When LaPtAs in I4₁md (-1.5% biaxial strain in the (110) plane) is calculated with HSE03, the computed bandgap energy is 0.00 eV.
When LaSnP₂ in P4/mmm is calculated with HSE06 (remark: doubtful: it includes the strain energy of another functional's geometry), the formation energy referenced to the Fm-3m phases of SnP and LaP is 164.6 meV per atom.
When Cu₈PdPt in P4/m (on the lattice of Ir8PdPt) is calculated with r2SCAN, the lowest Γ-point phonon frequency excluding acoustic modes (imaginary reported as negative) is 72.37 1/cm.
We ran HISS on L11 CuNi (remark: doubtful) and found that its net magnetic moment μ is 0.52 μB per atom.
We ran PET-OMat-S (machine-learned potential) on Ca₂Zn₂GeSn in P-6m2 and found that its heat of formation is -0.49 eV atom⁻¹.
When LuInNb₂O₈ in Cm is calculated with SevenNet-0 (machine-learned potential), the V/N is 15.0 Å^3/atom.
We ran B1WC on BiSb₃Se₆ in Pm and found that its computed E_g^dir is 0.551 eV.
We ran PBEsol on TiCrRu₅Ir in Amm2 (remark: without LO-TO splitting) and found that its highest phonon wavenumber at q = 0 (without LO–TO splitting) is 247 1/cm.
We ran optB88-vdW on AuAg₂Zn in P4/mmm (on the lattice of AuCu2Zn) and found that its density of electronic states g(E) within roughly 0.2 eV on either side of the Fermi level is 0.256 states/eV per atom and its mean Fermi speed is 11.83 10⁵ m/s.
We ran HSE06 on HoCo3B2 in P6/mmm (+3% uniaxial strain along [11-20], other dimensions held) (remark: doubtful) and found that its density of electronic states g(E) within roughly 0.2 eV on either side of the Fermi level is 0.179 states/eV per atom and its spin polarization ratio near the Fermi energy is 9.44 %.
We ran PBEsol on LaRu2GeP in I4mm (+2% biaxial strain in the (001) plane, other dimensions held) and found that its lowest Γ-point phonon frequency excluding acoustic modes (imaginary reported as negative) is 103.8 1/cm.
We ran r2SCAN on CrGaNbVO₈ in Cm and found that its ω_max(Γ) of the simulation cell is 928.2 1/cm, its highest spin moment of any atom is 2.489 μB and its formation energy referenced to the C2/m phases of CrGaV₂O₈ and CrGaNb₂O₈ is 9.367 meV per atom.
When GaGe5 in P-6m2 is calculated with LDA (remark: doubtful: it includes the strain energy of another functional's geometry), the heat of formation is 0.32 eV atom⁻¹.
We ran HISS on TlSbF₄ in C2 (+2% biaxial strain in the (001) plane) (remark: without LO-TO splitting) and found that its highest phonon wavenumber at q = 0 (without LO–TO splitting) is 555 1/cm.
We ran PBEsol on WTi₅C₃N₃ in P4mm and found that its C33 is 624.3 GPa, its C44 is 176.4 GPa, its polycrystalline Poisson's ratio ν (Hill average) is 0.222, its polycrystalline longitudinal elastic wave velocity v_l is 8.988 km/s, its speed of sound (shear waves, polycrystal) is 5.373 km/s and its Debye temperature from elastic constants is 831.3 K.
We ran optB88-vdW on K₂Ag₂Cd₂Se₃S in P1 (remark: doubtful: the cell and its end members may not have kept one structure) and found that its formation energy referenced to the P2/c phases of KAgCdSe₂ and KAgCdS₂ is 0.768 meV per atom.